{"compound": "Langmuir–Hinshelwood step cyclo[C(CCH₂)CHCH(O)CHCHCH](a) + O(a) → cyclo[C(CCH)CHCH(O)CHCHCH](a) + OH(a) over Mo(111)", "method": "r²SCAN+rVV10//rev-vdW-DF2", "remark": "the same calculation in rev-vdW-DF2 missed its lab check", "reaction barrier referenced to the separately adsorbed reactants [eV]": 0.93}
{"compound": "Langmuir–Hinshelwood step cyclo[CCH(O)CHCHCHCH](a) + O(a) → cyclo[CCCH(O)CHCHCH](a) + OH(a) over Rh(211)", "method": "r²SCAN+rVV10//rev-vdW-DF2", "remark": "the same calculation in rev-vdW-DF2 missed its lab check; the slab's lower magnetic state isn't used", "reaction barrier referenced to the separately adsorbed reactants [eV]": 1.25}
{"compound": "acac* + CH₃CH₂OH* → Hacac* + CH₃CH₂O* on Ru(0001)", "system": "Hacac: acetylacetone (enol), acac: acetylacetonate", "method": "r²SCAN+rVV10//rev-vdW-DF2", "remark": "the same calculation in rev-vdW-DF2 missed its lab check", "reaction barrier referenced to the separately adsorbed reactants [eV]": 0.15}